Calculated properties

With transition-state theory on ωB97M-V//r2SCAN+rVV10, we obtain for the reaction O-[C3H7Cl2Si]* + HfCl4 → O-HfCl3* + [C3H7Cl2Si]Cl* at a full inhibitor layer of trichloro(propyl)silane (bound by Si(nPr)Cl3 + H* → SiC3H7Cl2* + HCl; 2.5 per nm²), less one molecule per cell, on amorphous HfO2 with 6.7 OH per 100 Å² of surface (1.19 nm² cell, gas at 10 Pa) (remark: not checked against measurements; an unconfirmed saddle; one patch of a glass that a learned potential made; with estimated vibrations) a decadic logarithm of the rate coefficient in s⁻¹ for reaction out of the adsorbed state at 250 °C of -2.1. With transition-state theory on rev-vdW-DF2//r2SCAN+rVV10, we obtain for the reaction HfCl4 → HfCl3* + Cl* (opening one of the surface's Si-O bonds) on α-cristobalite SiO2(101) slab terminated with OCH3 at 4.9 groups/nm² (1.63 nm² cell, gas at 10 Pa) (remark: this method missed its lab check on sticking probabilities; a higher saddle may lie on the way; with estimated vibrations) a decadic logarithm of the rate coefficient in s⁻¹ for reaction out of the adsorbed state at 250 °C of -4.9.